formula, space group, case, functional, remark, "mean in-plane stress, positive in tension [GPa]"
marcasite-type iron diphosphide, Pnnm, +4.5% biaxial strain parallel to (001), DFT-PBEsol, -, 19.57
LaRh3Ga2, P6/mmm, +1% biaxial strain parallel to (0001), DFT-PBEsol, -, 1.969
Li2CuTeS3I, Cm, +1% biaxial strain parallel to (010), DFT-PBE, doubtful, 0.396
AuSn2Sb2, Aea2, -1% biaxial strain parallel to (001), DFT-PBEsol, -, -0.680
LuGa3O6, Cm, +2.4% biaxial strain parallel to (010), DFT-PBE, -, 6.236
Ge2Ga2Te5, P-3m1, +1% biaxial strain in the (0001) plane, rev-vdW-DF2, -, 0.689
Sc5In2N7, I4/mmm, -2.25% biaxial strain parallel to (001), DFT-PBEsol, -, -10.82
Ge2BiSbTeSe4, Cm, -3.6% biaxial strain parallel to (100), DFT-PBE, -, -3.179